{"compound": "low-density a-InGaZnO4 (ρ = 5.24 g/cm³)", "system": "In atom (bonded to 5 O; 3.50 Å from the defect) at interstitial H (charge +1; as a hydroxyl; nearest metals Zn at 2.4 Å, In at 2.6 Å, Zn at 2.6 Å, Zn at 2.8 Å and In at 2.9 Å)", "method": "LAK on r²SCAN geometries", "remark": "such values missed their lab check, which had only other elements; a learned potential made the glass; the sign means little, as η is near 1", "quadrupole coupling C_Q of ¹¹⁵In [MHz]": -212}
{"compound": "amorphous multicomponent oxide with In, Ga and Zn cations in a mole ratio of 4:1:1", "system": "In atom (bonded to 6 O at 2.06 to 2.39 Å), melt-quench model no. 2, without defects", "method": "HSE06 on r²SCAN geometries", "remark": "such values missed their lab check, which had only other elements; a learned potential made the glass", "quadrupole coupling C_Q of ¹¹⁵In [MHz]": -180}
{"compound": "amorphous indium gallium oxide with an atomic In:Ga ratio of 3:1", "system": "In atom (bonded to 5 O; 2.88 Å from the defect) at interstitial H (charge +1; as a hydroxyl; nearest metals In at 2.8 Å, Ga at 2.9 Å, In at 2.9 Å, In at 3.1 Å and In at 3.1 Å)", "method": "HSE06 on r²SCAN geometries", "remark": "such values missed their lab check, which had only other elements; a learned potential made the glass; includes a lasting rearrangement of the glass", "quadrupole coupling C_Q of ¹¹⁵In [MHz]": 207}
{"compound": "amorphous multicomponent oxide with In, Ga and Zn cations in a mole ratio of 2:1:1", "system": "In atom (bonded to 6 O; 3.75 Å from the defect) at interstitial H (charge -1; as a hydroxyl; nearest metals Ga at 2.4 Å, In at 2.7 Å, In at 2.9 Å, Zn at 2.9 Å and In at 3.1 Å)", "method": "HSE06 on r²SCAN geometries", "remark": "such values missed their lab check, which had only other elements; a learned potential made the glass; the structure isn't a minimum in HSE06; it may ionize in a larger cell; metals trap two of the electrons, and in HSE06 such forms are almost never as stable as charge +1; includes a lasting rearrangement of the glass; the sign means little, as η is near 1", "quadrupole coupling C_Q of ¹¹⁵In [MHz]": 134}
{"compound": "amorphous In2O3", "system": "In atom (bonded to 5 O; 3.52 Å from the defect) at an O vacancy (charge +2; the missing O was bonded to 4 In; nearest metals In at 2.1 Å, In at 2.2 Å, In at 2.3 Å, In at 2.7 Å and In at 3.5 Å)", "method": "HSE06 on r²SCAN geometries", "remark": "such values missed their lab check, which had only other elements; a learned potential made the glass; the structure isn't a minimum in HSE06; includes a lasting rearrangement of the glass", "quadrupole coupling C_Q of ¹¹⁵In [MHz]": 209}
{"compound": "amorphous multicomponent oxide with In, Ga and Zn cations in a mole ratio of 2:1:3", "system": "In atom (bonded to 6 O; 3.88 Å from the defect) at an O vacancy holding two H (charge +2; as one H on metal and a hydroxyl; the missing O was bonded to 1 In and 3 Zn; nearest metals Zn at 1.7 Å, Zn at 2.2 Å, Zn at 2.2 Å, In at 2.5 Å and Zn at 3.0 Å)", "method": "HSE06 on r²SCAN geometries", "remark": "such values missed their lab check, which had only other elements; a learned potential made the glass", "quadrupole coupling C_Q of ¹¹⁵In [MHz]": 310}
{"compound": "amorphous multicomponent oxide with In, Ga and Zn cations in a mole ratio of 1:3:2", "system": "In atom (bonded to 5 O and 1 H; to 6 O without the defect; 2.04 Å from the defect) at an O vacancy holding one H (charge +1; as H on metal; the missing O was bonded to 2 In and 1 Ga; nearest metals Ga at 1.8 Å, In at 2.1 Å, In at 2.2 Å, Ga at 3.1 Å and Ga at 3.2 Å)", "method": "HSE06 on r²SCAN geometries", "remark": "such values missed their lab check, which had only other elements; a learned potential made the glass; the sign means little, as η is near 1", "quadrupole coupling C_Q of ¹¹⁵In [MHz]": 132}
{"compound": "amorphous In-Ga-Zn oxide (In:Ga:Zn = 3:1:2)", "system": "In atom (bonded to 6 O at 2.07 to 2.39 Å), defect-free, quenched sample 5", "method": "HSE06 on r²SCAN geometries", "remark": "such values missed their lab check, which had only other elements; a learned potential made the glass", "quadrupole coupling C_Q of ¹¹⁵In [MHz]": -241}
{"compound": "amorphous multicomponent oxide with In, Ga and Zn cations in a mole ratio of 2:2:1", "system": "In atom (bonded to 6 O; 3.56 Å from the defect) at interstitial H (charge -1; as a hydroxyl; nearest metals Ga at 2.7 Å, Zn at 2.7 Å, In at 2.9 Å, In at 2.9 Å and In at 3.1 Å)", "method": "r2SCAN", "remark": "such values missed their lab check, which had only other elements; a learned potential made the glass; metals trap two of the electrons, and in HSE06 such forms are almost never as stable as charge +1", "quadrupole coupling C_Q of ¹¹⁵In [MHz]": 204, "field-gradient asymmetry η": 0.68}
{"compound": "amorphous indium zinc oxide with an atomic In:Zn ratio of 2:1", "system": "In atom (bonded to 6 O; 3.24 Å from the defect) at an O vacancy holding one H (charge +1; as H on metal; the missing O was bonded to 3 In; nearest metals In at 2.0 Å, In at 2.1 Å, In at 2.8 Å, In at 3.3 Å and In at 3.7 Å)", "method": "r2SCAN", "remark": "such values missed their lab check, which had only other elements; a learned potential made the glass", "quadrupole coupling C_Q of ¹¹⁵In [MHz]": -174, "field-gradient asymmetry η": 0.37}
{"compound": "amorphous multicomponent oxide with In, Ga and Zn cations in a mole ratio of 10:1:1", "system": "In atom (bonded to 5 O; to 6 O without the defect; 2.51 Å from the defect) at an O vacancy (charge +2; the missing O was bonded to 4 In; nearest metals In at 2.2 Å, In at 2.5 Å, In at 2.6 Å, In at 2.6 Å and In at 3.7 Å)", "method": "r2SCAN", "remark": "such values missed their lab check, which had only other elements; a learned potential made the glass", "quadrupole coupling C_Q of ¹¹⁵In [MHz]": 177, "field-gradient asymmetry η": 0.89}
{"compound": "amorphous multicomponent oxide with In, Ga and Zn cations in a mole ratio of 4:2:3", "system": "In atom (bonded to 5 O; 2.98 Å from the defect) at interstitial H (charge +1; as a hydroxyl; nearest metals In at 2.6 Å, In at 2.6 Å, In at 2.7 Å, Ga at 2.8 Å and In at 3.0 Å)", "method": "LAK on r²SCAN geometries", "remark": "such values missed their lab check, which had only other elements; a learned potential made the glass", "quadrupole coupling C_Q of ¹¹⁵In [MHz]": 144}
{"compound": "amorphous In-Zn oxide (In:Zn = 5:1)", "system": "In atom (bonded to 5 O; 3.22 Å from the defect) at interstitial H (charge +1; as a hydroxyl; nearest metals Zn at 2.6 Å, In at 2.7 Å, Zn at 2.8 Å, In at 2.9 Å and In at 3.2 Å)", "method": "r2SCAN", "remark": "such values missed their lab check, which had only other elements; a learned potential made the glass", "quadrupole coupling C_Q of ¹¹⁵In [MHz]": 358, "field-gradient asymmetry η": 0.23}
{"compound": "amorphous multicomponent oxide with In, Ga and Zn cations in a mole ratio of 2:3:1", "system": "In atom (bonded to 5 O; 3.41 Å from the defect) at interstitial H (charge +1; as a hydroxyl; nearest metals Ga at 2.4 Å, Zn at 2.8 Å, In at 2.8 Å, In at 3.4 Å and In at 3.5 Å)", "method": "LAK on r²SCAN geometries", "remark": "such values missed their lab check, which had only other elements; a learned potential made the glass", "quadrupole coupling C_Q of ¹¹⁵In [MHz]": -290}
{"compound": "amorphous multicomponent oxide with In, Ga and Zn cations in a mole ratio of 2:1:2", "system": "In atom (bonded to 5 O; to 6 O without the defect; 2.50 Å from the defect) at an O vacancy (charge 0; the missing O was bonded to 3 In and 1 Ga; nearest metals Ga at 1.8 Å, In at 2.0 Å, In at 2.4 Å, In at 2.5 Å and Ga at 3.5 Å)", "method": "HSE06 on r²SCAN geometries", "remark": "such values missed their lab check, which had only other elements; a learned potential made the glass", "quadrupole coupling C_Q of ¹¹⁵In [MHz]": -197}
{"compound": "amorphous multicomponent oxide with In, Ga and Zn cations in a mole ratio of 3:1:1", "system": "In atom (neighbours O at 2.13, 2.14, 2.17, 2.19, 2.29 and 2.37 Å; nearest metal In at 3.32 Å; 3.05 Å from the defect) at interstitial H (charge +1; as a hydroxyl; nearest metals Zn at 2.5 Å, In at 2.7 Å, Zn at 2.7 Å, In at 2.8 Å and Zn at 2.8 Å)", "method": "LAK on r²SCAN geometries", "remark": "such values missed their lab check, which had only other elements; a learned potential made the glass", "quadrupole coupling C_Q of ¹¹⁵In [MHz]": 161, "field-gradient asymmetry η": 0.78}
{"compound": "amorphous In-Ga oxide (In:Ga = 1:2)", "system": "In atom (bonded to 5 O at 2.09 to 2.21 Å), defect-free, quenched sample 2", "method": "HSE06 on r²SCAN geometries", "remark": "such values missed their lab check, which had only other elements; a learned potential made the glass", "quadrupole coupling C_Q of ¹¹⁵In [MHz]": 131}
{"compound": "amorphous indium zinc oxide with an atomic In:Zn ratio of 1:3", "system": "In atom (bonded to 6 O at 2.08 to 2.41 Å), melt-quench model no. 4, without defects", "method": "LAK on r²SCAN geometries", "remark": "such values missed their lab check, which had only other elements; a learned potential made the glass", "quadrupole coupling C_Q of ¹¹⁵In [MHz]": 112}
{"compound": "amorphous indium gallium oxide with an atomic In:Ga ratio of 1:1", "system": "In atom (with a share of the trapped electrons; neighbours O at 2.12, 2.32, 2.37, 2.42 and 2.51 Å; nearest metal In at 2.93 Å; 1.87 Å from the defect) at an O vacancy holding one H (charge -1; as H on metal; the missing O was bonded to 3 In; nearest metals In at 1.7 Å, In at 1.9 Å, In at 2.4 Å, Ga at 3.4 Å and In at 3.4 Å)", "method": "HSE06 on r²SCAN geometries", "remark": "such values missed their lab check, which had only other elements; a learned potential made the glass; metals trap two of the electrons, and in HSE06 such forms are almost never as stable as charge +1", "quadrupole coupling C_Q of ¹¹⁵In [MHz]": -311, "field-gradient asymmetry η": 0.29}
{"compound": "amorphous multicomponent oxide with In, Ga and Zn cations in a mole ratio of 5:1:3", "system": "In atom (bonded to 5 O; to 6 O without the defect; 3.02 Å from the defect) at an O vacancy (charge 0; the missing O was bonded to 2 In, 1 Ga and 1 Zn; nearest metals Ga at 1.7 Å, Zn at 1.7 Å, In at 2.5 Å, In at 3.0 Å and Ga at 3.5 Å)", "method": "r2SCAN", "remark": "such values missed their lab check, which had only other elements; a learned potential made the glass", "quadrupole coupling C_Q of ¹¹⁵In [MHz]": 390, "field-gradient asymmetry η": 0.47}
{"compound": "amorphous multicomponent oxide with In, Ga and Zn cations in a mole ratio of 3:2:1", "system": "In atom (with a share of the trapped electrons; neighbours O at 2.16, 2.28, 2.31 and 2.38 Å; nearest metal In at 2.89 Å; 5.52 Å from the defect) at interstitial H (charge -1; as a hydroxyl; nearest metals Ga at 2.3 Å, Zn at 2.5 Å, Ga at 2.6 Å, In at 2.8 Å and In at 2.8 Å)", "method": "HSE06 on r²SCAN geometries", "remark": "such values missed their lab check, which had only other elements; a learned potential made the glass; metals trap two of the electrons, and in HSE06 such forms are almost never as stable as charge +1; includes a lasting rearrangement of the glass", "quadrupole coupling C_Q of ¹¹⁵In [MHz]": -321, "field-gradient asymmetry η": 0.59}
{"compound": "amorphous multicomponent oxide with In, Ga and Zn cations in a mole ratio of 1:1:2", "system": "In atom (bonded to 5 O; 2.12 Å from the defect) at an O vacancy (charge +2; the missing O was bonded to 1 In and 3 Zn; nearest metals In at 2.1 Å, Zn at 2.3 Å, Zn at 2.5 Å, Zn at 2.8 Å and Ga at 3.4 Å)", "method": "HSE06 on r²SCAN geometries", "remark": "such values missed their lab check, which had only other elements; a learned potential made the glass", "quadrupole coupling C_Q of ¹¹⁵In [MHz]": 301}